We ran DFT (r2SCAN) on B2S in P-3m1 and found that its density is 2.94 g/cm³, its energy above competing phases is 476 meV/atom, its cohesive energy is 5.04 eV/atom and its states at Fermi level is 0.18 per eV per atom.

When TaMoO in P-1 is calculated with DFT (r2SCAN), the density is 11.64 g/cm³, the energy above competing phases is 79 meV/atom, the cohesive energy is 6.94 eV/atom and the states at Fermi level is 0.25 per eV per atom.

When Hf2Ni9Ge in R3m is calculated with DFT (r2SCAN), the density is 10.77 g/cm³, the energy above competing phases is 42 meV/atom, the cohesive energy is 5.25 eV/atom and the states at Fermi level is 0.50 per eV per atom.

When CuAu2GeP2 in Pc is calculated with r2SCAN+rVV10, the density is 9.00 g/cm³, the energy above competing phases is 75 meV/atom, the cohesive energy is 3.88 eV/atom and the states at Fermi level is 0.11 per eV per atom.

We ran DFT (r2SCAN) on Mg3IrO5 in C2/m and found that its density is 6.16 g/cm³, its energy above competing phases is 131 meV/atom and its cohesive energy is 5.11 eV/atom.

When NiCoTe3 in R-3 is calculated with r2SCAN+rVV10, the density is 8.03 g/cm³, the energy above competing phases is 31 meV/atom, the cohesive energy is 3.66 eV/atom and the states at Fermi level is 0.39 per eV per atom.

We ran r2SCAN+rVV10 on Cr2SnTe5 in Cmcm and found that its density is 6.68 g/cm³, its energy above competing phases is 75 meV/atom, its cohesive energy is 3.22 eV/atom and its states at Fermi level is 0.47 per eV per atom.

When ZnSnO in I4/mmm is calculated with r2SCAN+rVV10, the density is 6.74 g/cm³, the energy above competing phases is 259 meV/atom, the cohesive energy is 3.52 eV/atom and the states at Fermi level is 0.24 per eV per atom.

We ran r2SCAN+rVV10 on Pb2OI2 in C2/m and found that its density is 6.74 g/cm³, its energy above competing phases is 40 meV/atom and its cohesive energy is 3.35 eV/atom.

We ran DFT (r2SCAN) on SrCaZnGeS5 in Pca21 and found that its density is 3.44 g/cm³ and its cohesive energy is 4.10 eV/atom.

In the lab, NbTe2 (C2/m) shows a density of 7.6 g/cm³. We ran r2SCAN+rVV10 on monoclinic NbTe2 in C2/m and found that its density is 7.23 g/cm³, its energy above competing phases is -52 meV/atom, its cohesive energy is 4.47 eV/atom and its states at Fermi level is 0.36 per eV per atom.

When Pt2Ga2Te5 in P3m1 is calculated with r2SCAN+rVV10, the density is 8.20 g/cm³, the energy above competing phases is 42 meV/atom, the cohesive energy is 3.84 eV/atom and the states at Fermi level is 0.24 per eV per atom.